Simulation summary

Within r2SCAN+U, a random alloy of Ni0.25Zn0.75CO3 (R-3c) is found to have a mean absolute spin magnetic moment within Ni atomic spheres of 1.73 μB.
A random substitutional alloy of Cr$_{0.25}$Zr$_{0.75}$N (Fm$\bar{3}$m) was studied in r2SCAN meta-GGA, where its mean absolute spin magnetic moment within Cr atomic spheres equals 2.51 μB.
Within r2SCAN+U, a random substitutional alloy of Ni$_{0.125}$Cu$_{0.875}$WO$_4$ (P2/c) (remark: The cell didn't keep the structure that is given, since it was strained by 6%, so its values are those of a distorted form) is found to have a mean absolute spin magnetic moment within Cu atomic spheres of 0.69 μB and a mean absolute spin magnetic moment within Ni atomic spheres of 1.69 μB.
Within r2SCAN+U, a random substitutional alloy of Y$_{0.5}$Ca$_{0.5}$TiO$_3$ (Pnma) is found to have a mean absolute spin magnetic moment within Ti atomic spheres of 0.35 μB.
Within r2SCAN meta-GGA, a random substitutional alloy of Co$_2$Fe$_{0.5}$Ta$_{0.5}$Ga (Fm$\bar{3}$m) is found to have a mean absolute spin magnetic moment within Co atomic spheres of 1.18 μB, a mean absolute spin magnetic moment within Fe atomic spheres of 3.07 μB and a mean absolute spin magnetic moment within Ta atomic spheres of 0.14 μB.
A random substitutional alloy of ZrFe$_{0.5}$Co$_{0.5}$Si (Pnma) was studied in r2SCAN meta-GGA, where its mean absolute spin magnetic moment within Zr atomic spheres equals 0.06 μB, its mean absolute spin magnetic moment within Fe atomic spheres equals 2.33 μB and its mean absolute spin magnetic moment within Co atomic spheres equals 0.76 μB.
Within r2SCAN meta-GGA, a disordered solid solution of Lu2RuSnO7 (Fd-3m) is found to have a mean absolute spin magnetic moment within Ru atomic spheres of 1.21 μB.
Within r2SCAN meta-GGA, a random alloy of Cu3VAsO8 (P-1) is found to have a mean absolute spin magnetic moment within Cu atomic spheres of 0.67 μB and a mean absolute spin magnetic moment within O atomic spheres of 0.05 μB.